When Ag2Cu5Al (I4/mmm) is calculated with DFT (r2SCAN), the volumetric mass density is 8.740 g/cm3, the avg. NN distance rNN is 2.653 angstrom, the lattice constant a is 5.349 angstrom, the c lattice constant is 7.444 angstrom and the ⟨d⟩ from the Cu site to its 12 NNs is 2.660 angstrom.
We ran DFT (r2SCAN) on MoP4Ta2Zr (#156) and found that its volumetric mass density is 8.670 g/cm3, its avg. NN distance rNN is 2.517 angstrom, its lattice constant a is 3.335 angstrom, its c lattice constant is 13.38 angstrom and its ⟨d⟩ from the Zr site to its 6 NNs is 2.673 angstrom.
We ran hybrid DFT (HSE06) on AlO6Sr2V (#225) and found that its volumetric mass density is 5.330 g/cm3, its avg. NN distance rNN is 2.038 angstrom, its lattice constant a is 7.578 angstrom and its ⟨d⟩ from the V site to its 6 NNs is 1.871 angstrom.
We ran DFT (r2SCAN) on CdHg3ZnS5 (R3m) and found that its volumetric mass density is 6.357 g/cm3, its avg. NN distance rNN is 2.486 angstrom, its lattice constant a is 4.097 angstrom, its c lattice constant is 50.66 angstrom and its ⟨d⟩ from the S site to its 4 NNs is 2.519 angstrom.
We ran hybrid DFT (HSE06) on Y2ScGaN4 (Pmmm) and found that its volumetric mass density is 5.697 g/cm3, its avg. NN distance rNN is 2.322 angstrom, its lattice constant a is 3.314 angstrom, its lattice constant b is 4.659 angstrom, its c lattice constant is 6.581 angstrom and its ⟨d⟩ from the Ga site to its 6 NNs is 2.327 angstrom.
When AlTe (Fm-3m) is calculated with DFT (r2SCAN), the volumetric mass density is 5.152 g/cm3, the avg. NN distance rNN is 2.921 angstrom, the lattice constant a is 5.841 angstrom and the ⟨d⟩ from the Al site to its 6 NNs is 2.921 angstrom.
When ordered In0.625Al0.375P0.5Sb0.5 (#160) is calculated with DFT (r2SCAN), the volumetric mass density is 4.668 g/cm3, the avg. NN distance rNN is 2.559 angstrom, the lattice constant a is 4.298 angstrom, the c lattice constant is 84.46 angstrom and the ⟨d⟩ from the P site to its 4 NNs is 2.562 angstrom.
When Cd4MgSe5TeZn (#8) is calculated with hybrid DFT (HSE06), the volumetric mass density is 5.136 g/cm3, the avg. NN distance rNN is 2.591 angstrom, the lattice constant a is 16.02 angstrom, the lattice constant b is 4.317 angstrom, the c lattice constant is 10.31 angstrom and the cell angle beta (conventional cell) is 105.6 degrees.
We ran DFT (r2SCAN) on Fe3Mn (#221) and found that its volumetric mass density is 7.217 g/cm3, its avg. NN distance rNN is 2.625 angstrom, its lattice constant a is 3.713 angstrom and its ⟨d⟩ from the Fe site to its 12 NNs is 2.625 angstrom.
We ran DFT (r2SCAN) on BeO (P42/mnm) and found that its volumetric mass density is 2.908 g/cm3, its avg. NN distance rNN is 1.614 angstrom, its lattice constant a is 4.612 angstrom, its c lattice constant is 2.686 angstrom and its shortest Be nearest-neighbor distance is 1.614 angstrom. In the lab, BeO (P42/mnm) shows a density of 2.69 g/cm³ (β, tetragonal, theoretical density, high-temperature phase) and a = 4.75, c = 2.74 Å (β, high-temperature phase, prepared at 2100 C, X-ray diffraction).
We ran hybrid DFT (HSE06) on Ca2SSe3TeZn3 (#8) and found that its volumetric mass density is 4.300 g/cm3, its avg. NN distance rNN is 2.505 angstrom, its lattice constant a is 15.47 angstrom, its lattice constant b is 4.188 angstrom, its c lattice constant is 11.02 angstrom and its cell angle beta (conventional cell) is 133.3 degrees.
We ran DFT (r2SCAN) on Au2Zn (Cmc21) and found that its volumetric mass density is 15.09 g/cm3, its avg. NN distance rNN is 2.654 angstrom, its lattice constant a is 2.817 angstrom, its lattice constant b is 9.493 angstrom, its c lattice constant is 7.561 angstrom and its ⟨d⟩ from the Zn site to its 11 NNs is 2.809 angstrom.
When Sn2HfS2Se4 (P3m1) is calculated with r2SCAN+D3(BJ), the volumetric mass density is 5.891 g/cm3, the avg. NN distance rNN is 2.639 angstrom, the lattice constant a is 3.752 angstrom, the c lattice constant is 18.40 angstrom and the ⟨d⟩ from the Hf site to its 6 NNs is 2.618 angstrom.
We ran DFT (PBEsol) on AgCu2 (#194) and found that its volumetric mass density is 9.774 g/cm3, its avg. NN distance rNN is 2.555 angstrom, its lattice constant a is 2.678 angstrom, its c lattice constant is 12.85 angstrom and its ⟨d⟩ from the Cu site to its 12 NNs is 2.642 angstrom.
When PtRhCu10 (C2/m) is calculated with DFT (r2SCAN), the volumetric mass density is 10.74 g/cm3, the avg. NN distance rNN is 2.521 angstrom, the lattice constant a is 7.412 angstrom, the lattice constant b is 7.318 angstrom, the c lattice constant is 5.640 angstrom and the cell angle beta (conventional cell) is 109.3 degrees.
When Fe3Ni2Pt (#156) is calculated with DFT (r2SCAN), the volumetric mass density is 10.76 g/cm3, the avg. NN distance rNN is 2.515 angstrom, the lattice constant a is 2.618 angstrom, the c lattice constant is 12.48 angstrom and the ⟨d⟩ from the Fe site to its 12 NNs is 2.601 angstrom.